Simulation summary

compound	system	theory	remark	result
breakdown of CHCCHCHCHC already adsorbed on N/Ti-terminated TiN(100) into CHCCH* and CHCHC*	-	harmonic transition-state theory on RPBE//rev-vdW-DF2	-	log10 of the forward rate constant in s⁻¹ (200 °C) -2.8; log10 of the forward rate constant in s⁻¹ (300 °C) 0.0; log10 of the forward rate constant in s⁻¹ (400 °C) 2.0; log10 of the backward rate constant in s⁻¹ (300 °C, per site at unit coverages) 6.8
*HCOOH → *HCOO + *H on CH3*-precovered Ru(0001), 5.9 CH3* nm⁻²	surface cell area 1.02 nm²	harmonic transition-state theory on optB88-vdW//rev-vdW-DF2	the same calculation in rev-vdW-DF2 missed its lab check on clean surfaces' barriers	log10 of the forward rate constant in s⁻¹ (200 °C) 12.8; log10 of the forward rate constant in s⁻¹ (300 °C) 12.9; log10 of the forward rate constant in s⁻¹ (400 °C) 12.9; log10 of the backward rate constant in s⁻¹ (300 °C, per site at unit coverages) 0.9
reaction Al(N(CH3)2)Cl* → Al(N(CH3)2)* + Cl* on Al/Cu-terminated η2-CuAl(001) (axes b < c < a)	-	harmonic transition-state theory on r2SCAN+rVV10//rev-vdW-DF2	the same calculation in rev-vdW-DF2 missed its lab check on barriers	log10 of the forward rate constant in s⁻¹ (200 °C) 3.9; log10 of the forward rate constant in s⁻¹ (300 °C) 5.4; log10 of the forward rate constant in s⁻¹ (400 °C) 6.4; log10 of the backward rate constant in s⁻¹ (300 °C, per site at unit coverages) 7.5
step in which adsorbed CH3NC(CH3)O and adsorbed O react to give adsorbed CH3C(O)NCH2 and adsorbed OH on Cu(111)	-	harmonic transition-state theory on RPBE//rev-vdW-DF2	-	log10 of the forward rate constant in s⁻¹ (200 °C, per site at unit coverages) 1.9; log10 of the forward rate constant in s⁻¹ (300 °C, per site at unit coverages) 3.7; log10 of the forward rate constant in s⁻¹ (400 °C, per site at unit coverages) 5.0; log10 of the backward rate constant in s⁻¹ (300 °C, per site at unit coverages) 7.7
Al–N(CH3)2 bond cleavage in Al(N(CH3)2)Br2* to AlBr2* + N(CH3)2* on the Al-terminated (110) surface of D023-ZrAl3	-	harmonic transition-state theory on RPBE//rev-vdW-DF2	-	log10 of the forward rate constant in s⁻¹ (200 °C) 6.6; log10 of the forward rate constant in s⁻¹ (300 °C) 7.9; log10 of the forward rate constant in s⁻¹ (400 °C) 8.7; log10 of the backward rate constant in s⁻¹ (300 °C, per site at unit coverages) 5.8; log10 of the reaction probability per collision from the gas (300 °C) 0.0
the reaction Ni(tmeda)Cl2* + Al* → Ni(tmeda)Cl* + AlCl* on Al-terminated NiAl(100)	tmeda: tetramethylethylenediamine	harmonic transition-state theory on r2SCAN+rVV10//rev-vdW-DF2	the same calculation in rev-vdW-DF2 missed its lab check on barriers; the barrier may be too low, as DFT didn't follow the whole path; the barrier may be far too high, as the path may not begin at the reactant's lowest pose	log10 of the forward rate constant in s⁻¹ (200 °C, per site at unit coverages) -0.1; log10 of the forward rate constant in s⁻¹ (300 °C, per site at unit coverages) 2.5; log10 of the forward rate constant in s⁻¹ (400 °C, per site at unit coverages) 4.3; log10 of the backward rate constant in s⁻¹ (300 °C, per site at unit coverages) 2.8
MoSi2(112) surface reaction SiHCl3* → SiHCl2* + Cl* (tetragonal structure, Si-terminated slab, 16.9 at./nm² of preadsorbed Si)	surface cell area 1.24 nm²	harmonic transition-state theory on RPBE//rev-vdW-DF2	the surface itself rearranges; the layer rearranges into a lower form than its reference; the layer has a lower arrangement that the search missed; counts from the reactant's rearranged layer; the top may be too high, as its layer is in a higher form than the reactant's; the reactant is unbound in this method, so this means little	log10 of the forward rate constant in s⁻¹ (200 °C) 5.0; log10 of the forward rate constant in s⁻¹ (300 °C) 6.3; log10 of the forward rate constant in s⁻¹ (400 °C) 7.1
SiH2I2* → SiH2I* + I* on CoSi2(111), Si-terminated, 3.4 acac nm⁻² precoverage	1.49 nm² cell, acac: acetylacetonate	harmonic transition-state theory on RPBE//rev-vdW-DF2	the surface itself rearranges; the layer rearranges into a lower form than its reference; the layer has a lower arrangement that the search missed; counts from the reactant's rearranged layer; the top may be too high, as its layer is in a higher form than the reactant's; the barrier may be too low, as DFT didn't follow the whole path; a lower path may have been missed; the reactant is unbound in this method, so this means little	log10 of the forward rate constant in s⁻¹ (200 °C) -17.1; log10 of the forward rate constant in s⁻¹ (300 °C) -12.0; log10 of the forward rate constant in s⁻¹ (400 °C) -8.5
reaction Al(N(CH3)2)2(EtCp)* → Al(N(CH3)2)(EtCp)* + N(CH3)2* on Al/Co-terminated CoAl(110)	-	harmonic transition-state theory on rev-vdW-DF2	this method missed its lab check on barriers; an adsorbate's ring lies on the surface, and has nearly left its metal	log10 of the forward rate constant in s⁻¹ (200 °C) 2.5; log10 of the forward rate constant in s⁻¹ (300 °C) 4.2; log10 of the forward rate constant in s⁻¹ (400 °C) 5.4; log10 of the backward rate constant in s⁻¹ (300 °C, per site at unit coverages) 3.0
decomposition of surface-bound SiFN(CH3)2 to surface-bound N(CH3)2 and SiF on silicon-terminated Mo5Si3(110)	-	harmonic transition-state theory on optB88-vdW//rev-vdW-DF2	the same calculation in rev-vdW-DF2 missed its lab check on barriers	log10 of the forward rate constant in s⁻¹ (200 °C) 1.0; log10 of the forward rate constant in s⁻¹ (300 °C) 2.9; log10 of the forward rate constant in s⁻¹ (400 °C) 4.2; log10 of the backward rate constant in s⁻¹ (300 °C, per site at unit coverages) 2.2
reaction Mo((CH3)3CN)2(N(CH3)2)2* → Mo((CH3)3CN)(N(CH3)2)2* + (CH3)3CN* on Mo(110) precovered with 11.4 Si per nm²	surface cell area 1.75 nm²	harmonic transition-state theory on optB88-vdW//rev-vdW-DF2	the same calculation in rev-vdW-DF2 missed its lab check on clean surfaces' barriers; the surface itself rearranges; may be too fast, as any rise to the separated fragments isn't counted	log10 of the forward rate constant in s⁻¹ (200 °C) 4.0; log10 of the forward rate constant in s⁻¹ (300 °C) 5.6; log10 of the forward rate constant in s⁻¹ (400 °C) 6.8; log10 of the reaction probability per collision from the gas (300 °C) 0.0
Cl elimination from adsorbed SiHCl3 to adsorbed SiHCl2 on Si-terminated IrSi(011) (lattice axes b < a < c) carrying 5.1 F/nm²	surface cell area 1.57 nm²	harmonic transition-state theory on r2SCAN+rVV10//rev-vdW-DF2	the same calculation in rev-vdW-DF2 missed its lab check on clean surfaces' barriers; the saddle has no imaginary mode on a rigid slab; the saddle is mainly another motion than the bond's breaking	log10 of the forward rate constant in s⁻¹ (200 °C) 0.3; log10 of the forward rate constant in s⁻¹ (300 °C) 2.2; log10 of the forward rate constant in s⁻¹ (400 °C) 3.6; log10 of the backward rate constant in s⁻¹ (300 °C, per site at unit coverages) -2.6; log10 of the reaction probability per collision from the gas (300 °C, if the layer doesn't block it) -9.2
dissociation of adsorbed SiClI into adsorbed SiCl and I on Si/Ti-terminated C54 TiSi2(131) (a < b < c setting)	-	harmonic transition-state theory on RPBE//rev-vdW-DF2	no saddle was found on the path; further bonds break past the saddle	log10 of the forward rate constant in s⁻¹ (200 °C) 13.0; log10 of the forward rate constant in s⁻¹ (300 °C) 13.1; log10 of the forward rate constant in s⁻¹ (400 °C) 13.1; log10 of the backward rate constant in s⁻¹ (300 °C, per site at unit coverages) 10.7
the reaction (CH3)2NNH2* → CH3N(CH2)NH2* + H* on Rh(111) precovered with 3.0 PF3 per nm²	1.01 nm² cell	harmonic transition-state theory on r2SCAN+rVV10//rev-vdW-DF2	the same calculation in rev-vdW-DF2 missed its lab check on clean surfaces' barriers; the barrier may be too high, as the path starts above the reactants' lowest state; the layer rearranges into a higher form than its reference, and a lower one may exist; the slab's lower magnetic state isn't used; may be too fast, as any rise to the separated fragments isn't counted	log10 of the forward rate constant in s⁻¹ (200 °C) 2.7; log10 of the forward rate constant in s⁻¹ (300 °C) 4.6; log10 of the forward rate constant in s⁻¹ (400 °C) 6.0
IrCl(ads) → Ir(ads) + Cl(ads) on N-covered Ir(111) (3.9 N atoms/nm²)	surface cell area 1.03 nm²	harmonic transition-state theory on r2SCAN+rVV10//rev-vdW-DF2	the same calculation in rev-vdW-DF2 missed its lab check on clean surfaces' barriers	log10 of the forward rate constant in s⁻¹ (200 °C) -2.1; log10 of the forward rate constant in s⁻¹ (300 °C) 0.5; log10 of the forward rate constant in s⁻¹ (400 °C) 2.3; log10 of the backward rate constant in s⁻¹ (300 °C, per site at unit coverages) 9.9
surface reaction AlH3Cl* → AlH2Cl* + H* over θ-CuAl2(101) (Al/Cu termination)	-	harmonic transition-state theory on r2SCAN+rVV10//rev-vdW-DF2	the same calculation in rev-vdW-DF2 missed its lab check on barriers	log10 of the forward rate constant in s⁻¹ (200 °C) 10.4; log10 of the forward rate constant in s⁻¹ (300 °C) 10.8; log10 of the forward rate constant in s⁻¹ (400 °C) 11.2; log10 of the backward rate constant in s⁻¹ (300 °C, per site at unit coverages) 6.6
reaction Ni(dmap)2* → Ni(dmap)* + dmap* on Ni/Si-terminated NiSi(111) precovered with 13.0 Si per nm²	1.54 nm² cell, dmap: 1-dimethylamino-2-propoxide	harmonic transition-state theory on rev-vdW-DF2	this method missed its lab check on clean surfaces' barriers; the search may have missed a lower arrangement of the layer	log10 of the forward rate constant in s⁻¹ (200 °C) 11.8; log10 of the forward rate constant in s⁻¹ (300 °C) 12.0; log10 of the forward rate constant in s⁻¹ (400 °C) 12.1; log10 of the reaction probability per collision from the gas (300 °C) 0.0
the reaction Ta((CH3)3CN)(N(CH3)2)N* → Ta((CH3)3CN)N* + N(CH3)2* on N-terminated ε-TaN(10-11)	-	harmonic transition-state theory on rev-vdW-DF2	this method missed its lab check on barriers	log10 of the forward rate constant in s⁻¹ (200 °C) 2.5; log10 of the forward rate constant in s⁻¹ (300 °C) 4.2; log10 of the forward rate constant in s⁻¹ (400 °C) 5.5; log10 of the backward rate constant in s⁻¹ (300 °C, per site at unit coverages) 5.2
the reaction AlH3(N(CH3)3)* → AlH2(N(CH3)3)* + H* on Al/Rh-terminated RhAl(110) precovered with 3.0 CH2CHCH2 per nm²	1.01 nm² cell	harmonic transition-state theory on optB88-vdW//rev-vdW-DF2	the same calculation in rev-vdW-DF2 missed its lab check on clean surfaces' barriers; may be too fast, as any rise to the separated fragments isn't counted	log10 of the forward rate constant in s⁻¹ (200 °C) 10.7; log10 of the forward rate constant in s⁻¹ (300 °C) 11.1; log10 of the forward rate constant in s⁻¹ (400 °C) 11.4; log10 of the reaction probability per collision from the gas (300 °C, if the layer doesn't block it) 0.0
acac elimination, SiCl2OC(CH3)(CHC(CH3)(O))* → acac* + SiCl2*, on Sc/Si-terminated ScSi(010) (c < a < b axis convention)	acac: acetylacetonate	harmonic transition-state theory on r2SCAN+rVV10//rev-vdW-DF2	the same calculation in rev-vdW-DF2 missed its lab check on barriers; the barrier may be too low, as DFT didn't follow the whole path	log10 of the forward rate constant in s⁻¹ (200 °C) 3.2; log10 of the forward rate constant in s⁻¹ (300 °C) 5.1; log10 of the forward rate constant in s⁻¹ (400 °C) 6.4; log10 of the backward rate constant in s⁻¹ (300 °C, per site at unit coverages) 0.0
reaction HfCp2(NH)Cl* + H* → HfCp2(NH)* + HCl* on Hf/N-terminated HfN(100)	-	harmonic transition-state theory on optB88-vdW//rev-vdW-DF2	the same calculation in rev-vdW-DF2 missed its lab check on barriers; the barrier may be far too high, as the path may not begin at the reactant's lowest pose; the path's real top is probably higher; probably too high; only an estimate, as no saddle converged; a reactant or product has no intact minimum	log10 of the forward rate constant in s⁻¹ (200 °C, per site at unit coverages) -24.4; log10 of the forward rate constant in s⁻¹ (300 °C, per site at unit coverages) -17.4; log10 of the forward rate constant in s⁻¹ (400 °C, per site at unit coverages) -12.4
surface reaction PH3_ads → PH2_ads + H_ads on RuAl(110), Al/Ru termination	-	harmonic transition-state theory on optB88-vdW//rev-vdW-DF2	the same calculation in rev-vdW-DF2 missed its lab check on barriers; the saddle is mainly another motion than the bond's breaking	log10 of the forward rate constant in s⁻¹ (200 °C) 11.0; log10 of the forward rate constant in s⁻¹ (300 °C) 11.1; log10 of the forward rate constant in s⁻¹ (400 °C) 11.2; log10 of the backward rate constant in s⁻¹ (300 °C, per site at unit coverages) 3.9; log10 of the reaction probability per collision from the gas (300 °C) 0.0
the reaction HCN* → CH* + N* on Si/Ti-terminated Ti5Si3(0001)	-	harmonic transition-state theory on RPBE//rev-vdW-DF2	the program warned about an electronic state	log10 of the forward rate constant in s⁻¹ (200 °C) -3.2; log10 of the forward rate constant in s⁻¹ (300 °C) -0.3; log10 of the forward rate constant in s⁻¹ (400 °C) 1.8; log10 of the reaction probability per collision from the gas (300 °C) 0.0
the reaction SiH3N(CH3)2* → SiH2N(CH3)2* + H* on Si-terminated MnP-type RhSi(011) (axes b < a < c) precovered with 10.1 F per nm²	1.58 nm² cell	harmonic transition-state theory on optB88-vdW//rev-vdW-DF2	the same calculation in rev-vdW-DF2 missed its lab check on clean surfaces' barriers; the surface itself rearranges; the layer rearranges into a lower form than its reference; it may split as it lands; the layer has a lower arrangement that the search missed; counts from the reactant's rearranged layer; may include a further rebuilding of the surface; may be too fast, as any rise to the separated fragments isn't counted	log10 of the forward rate constant in s⁻¹ (200 °C) 10.7; log10 of the forward rate constant in s⁻¹ (300 °C) 11.0; log10 of the forward rate constant in s⁻¹ (400 °C) 11.3
transfer of one chlorine atom from AlCl3* to the surface, leaving AlCl2*, on Al/Ir-terminated IrAl(110) with Ir preadsorbed at an areal density of 15.6 nm⁻²	surface cell area 1.02 nm²	harmonic transition-state theory on r2SCAN+rVV10//rev-vdW-DF2	the same calculation in rev-vdW-DF2 missed its lab check on clean surfaces' barriers; an adsorbed state may be short-lived; may be too fast, as any rise to the separated fragments isn't counted	log10 of the forward rate constant in s⁻¹ (200 °C) 9.8; log10 of the forward rate constant in s⁻¹ (300 °C) 10.3; log10 of the forward rate constant in s⁻¹ (400 °C) 10.6
the reaction HfBr4* → HfBr3* + Br* on Si-terminated HfSi(210) (axes b < c < a)	-	harmonic transition-state theory on rev-vdW-DF2	this method missed its lab check on barriers	log10 of the forward rate constant in s⁻¹ (200 °C) 8.6; log10 of the forward rate constant in s⁻¹ (300 °C) 9.3; log10 of the forward rate constant in s⁻¹ (400 °C) 9.8; log10 of the backward rate constant in s⁻¹ (300 °C, per site at unit coverages) 8.1; log10 of the reaction probability per collision from the gas (300 °C) 0.0
Al(CH2CHCH2)(N(CH3)2)* → Al(CH2CHCH2)* + N(CH3)2* on the Al-terminated Ni2Al3(10-11) surface	-	harmonic transition-state theory on r2SCAN+rVV10//rev-vdW-DF2	the same calculation in rev-vdW-DF2 missed its lab check on barriers	log10 of the forward rate constant in s⁻¹ (200 °C) 4.3; log10 of the forward rate constant in s⁻¹ (300 °C) 5.8; log10 of the forward rate constant in s⁻¹ (400 °C) 6.9; log10 of the backward rate constant in s⁻¹ (300 °C, per site at unit coverages) 8.5
step TaF5* + Si* → TaF4* + SiF* on Si-terminated TaSi2(10-12) at a pre-existing Si coverage of 11.8 per nm²	surface cell area 1.53 nm²	harmonic transition-state theory on RPBE//rev-vdW-DF2	the surface itself rearranges; the barrier may be too low, as DFT didn't follow the whole path; DFT didn't follow the whole path; may be too fast, as any rise to the separated fragments isn't counted	log10 of the forward rate constant in s⁻¹ (200 °C, per site at unit coverages) 2.5; log10 of the forward rate constant in s⁻¹ (300 °C, per site at unit coverages) 4.2; log10 of the forward rate constant in s⁻¹ (400 °C, per site at unit coverages) 5.5
the reaction SiCl4* → SiCl3* + Cl* on Co/Si-terminated CoSi(100) precovered with 6.8 Cl per nm²	1.17 nm² cell	harmonic transition-state theory on optB88-vdW//rev-vdW-DF2	the same calculation in rev-vdW-DF2 missed its lab check on clean surfaces' barriers; the surface itself rearranges; the layer rearranges into a higher form than its reference, and a lower one may exist; DFT didn't follow the whole path; may be too fast, as any rise to the separated fragments isn't counted	log10 of the forward rate constant in s⁻¹ (200 °C) -8.3; log10 of the forward rate constant in s⁻¹ (300 °C) -4.9; log10 of the forward rate constant in s⁻¹ (400 °C) -2.5; log10 of the reaction probability per collision from the gas (300 °C, if the layer doesn't block it) -16.5
Si3H8(a) → SiH3SiH2(a) + SiH3(a) on Si-terminated NbSi2(10-12) with 7.8 adsorbed CH3O per nm²	surface cell area 1.53 nm²	harmonic transition-state theory on r2SCAN+rVV10//rev-vdW-DF2	the same calculation in rev-vdW-DF2 missed its lab check on clean surfaces' barriers; the surface itself rearranges; an adsorbed state may be short-lived; it may split as it lands; only an estimate, as no saddle converged	log10 of the forward rate constant in s⁻¹ (200 °C) -15.5; log10 of the forward rate constant in s⁻¹ (300 °C) -10.4; log10 of the forward rate constant in s⁻¹ (400 °C) -6.8
surface reaction SiICH3(a) → CH3(a) + SiI(a) on ZrSi2(021) terminated by Si (cell with c < a < b)	-	harmonic transition-state theory on RPBE//rev-vdW-DF2	-	log10 of the forward rate constant in s⁻¹ (200 °C) -1.9; log10 of the forward rate constant in s⁻¹ (300 °C) 0.6; log10 of the forward rate constant in s⁻¹ (400 °C) 2.3; log10 of the backward rate constant in s⁻¹ (300 °C, per site at unit coverages) -4.1